a-InGaZnO4 at a low density of 4.75 g/cm³, O atom (bonded to 1 In, 1 Ga and 1 Zn at 1.90 to 2.12 Å), quenched sample no. 5, free of defects by LAK on r²SCAN geometries (remark: such values missed their lab check; a learned potential made the glass) -> quadrupole coupling C_Q of ¹⁷O 5.37 MHz
non-crystalline In-Ga oxide of metal composition In:Ga = 3:1, O atom (of a hydroxyl; neighbours In at 2.15 Å (which has 5 O), In at 2.19 Å (5 O); H at 0.982 Å; 0.98 Å from the defect) at interstitial H (charge -1; as a hydroxyl; nearest metals In at 2.7 Å, In at 2.7 Å, In at 2.7 Å, Ga at 2.8 Å and In at 3.2 Å) by r2SCAN meta-GGA (remark: such values missed their lab check; a learned potential made the glass; metals trap two of the electrons, and in HSE06 such forms are almost never as stable as charge +1; includes a lasting rearrangement of the glass) -> quadrupole coupling C_Q of ¹⁷O -5.77 MHz, field-gradient asymmetry η 0.27
a-InGaZnO (In:Ga:Zn = 1:1:2), O atom (bonded to 1 In, 1 Ga and 1 Zn at 1.86 to 2.10 Å), quenched sample no. 3, free of defects by r²SCAN with semicore states (remark: such values missed their lab check; a learned potential made the glass) -> quadrupole coupling C_Q of ¹⁷O 4.71 MHz
a-InGaZnO (In:Ga:Zn = 1:3:2), O atom (bonded to 2 In and 2 Zn at 1.92 to 2.14 Å), quenched sample no. 7, free of defects by LAK on r²SCAN geometries (remark: such values missed their lab check; a learned potential made the glass) -> quadrupole coupling C_Q of ¹⁷O 2.75 MHz
a-InGaZnO (In:Ga:Zn = 1:3:6), O atom (bonded to 1 Ga and 3 Zn; 3.00 Å from the defect) at interstitial H (charge -1; as H on metal; nearest metals Ga at 1.6 Å, Zn at 1.9 Å, Zn at 2.6 Å, Ga at 2.7 Å and Ga at 3.1 Å) by r2SCAN meta-GGA (remark: such values missed their lab check; a learned potential made the glass; usually not the lowest form at this charge) -> quadrupole coupling C_Q of ¹⁷O 2.53 MHz, field-gradient asymmetry η 0.60
amorphous Ga2O3, O atom (bonded to 3 Ga; 2.80 Å from the defect) at an O vacancy holding one H (charge +1; as H on metal; the missing O was bonded to 3 Ga; nearest metals Ga at 1.7 Å, Ga at 1.9 Å, Ga at 2.1 Å, Ga at 3.3 Å and Ga at 3.4 Å) by LAK on r²SCAN geometries (remark: such values missed their lab check; a learned potential made the glass) -> quadrupole coupling C_Q of ¹⁷O 6.24 MHz
amorphous In-Ga-Zn oxide (In:Ga:Zn = 5:1:3), O atom (bonded to 3 In and 1 Zn; 3.09 Å from the defect) at an O vacancy holding two H (charge 0; as two H on metals; the missing O was bonded to 3 In and 1 Zn; nearest metals In at 2.0 Å, In at 2.5 Å, Zn at 2.5 Å, In at 2.7 Å and In at 2.8 Å) by r2SCAN meta-GGA (remark: such values missed their lab check; a learned potential made the glass; includes a lasting rearrangement of the glass) -> quadrupole coupling C_Q of ¹⁷O 1.11 MHz, field-gradient asymmetry η 0.58
non-crystalline In-Ga oxide of metal composition In:Ga = 1:1, O atom (bonded to 3 In and 1 Ga; 2.94 Å from the defect) at an O vacancy holding one H (charge -1; as H on metal; the missing O was bonded to 1 In and 2 Ga; nearest metals Ga at 1.9 Å, Ga at 2.0 Å, In at 2.2 Å, In at 3.1 Å and Ga at 3.2 Å) by LAK on r²SCAN geometries (remark: such values missed their lab check; a learned potential made the glass; it may ionize in a larger cell; metals trap two of the electrons, and in HSE06 such forms are almost never as stable as charge +1) -> quadrupole coupling C_Q of ¹⁷O 1.96 MHz
a-InGaZnO (In:Ga:Zn = 2:1:2), O atom (bonded to 1 In, 1 Ga and 1 Zn; 1.77 Å from the defect) at an O vacancy (charge +2; the missing O was bonded to 2 Ga and 1 Zn; nearest metals Zn at 2.1 Å, Ga at 2.3 Å, Ga at 2.8 Å, Zn at 3.1 Å and In at 3.1 Å) by HSE06 on r²SCAN geometries (remark: such values missed their lab check; a learned potential made the glass) -> quadrupole coupling C_Q of ¹⁷O 5.50 MHz
a-InGaZnO (In:Ga:Zn = 3:1:1), O atom (bonded to 2 In and 2 Ga; 3.05 Å from the defect) at an O vacancy (charge 0; the missing O was bonded to 1 In and 2 Ga; nearest metals Ga at 1.6 Å, In at 1.7 Å, Ga at 2.4 Å, Zn at 2.6 Å and In at 3.4 Å) by LAK on r²SCAN geometries (remark: such values missed their lab check; a learned potential made the glass) -> quadrupole coupling C_Q of ¹⁷O 2.34 MHz
amorphous In-Ga-Zn oxide (In:Ga:Zn = 2:1:1), O atom (bonded to 2 In and 2 Zn; 2.44 Å from the defect) at an O vacancy holding two H (charge 0; as two H on metals; the missing O was bonded to 1 In, 1 Ga and 2 Zn; nearest metals In at 1.9 Å, Ga at 2.0 Å, Zn at 2.1 Å, Zn at 2.2 Å and Zn at 3.6 Å) by LAK on r²SCAN geometries (remark: such values missed their lab check; a learned potential made the glass) -> quadrupole coupling C_Q of ¹⁷O -1.53 MHz
non-crystalline In-Zn oxide of metal composition In:Zn = 1:3, O atom (bonded to 2 In and 2 Zn; 2.80 Å from the defect) at an O vacancy (charge +2; the missing O was bonded to 4 Zn; nearest metals Zn at 2.4 Å, Zn at 2.5 Å, Zn at 2.6 Å, Zn at 2.6 Å and Zn at 3.3 Å) by r2SCAN meta-GGA (remark: such values missed their lab check; a learned potential made the glass; includes a lasting rearrangement of the glass) -> quadrupole coupling C_Q of ¹⁷O -2.22 MHz, field-gradient asymmetry η 0.13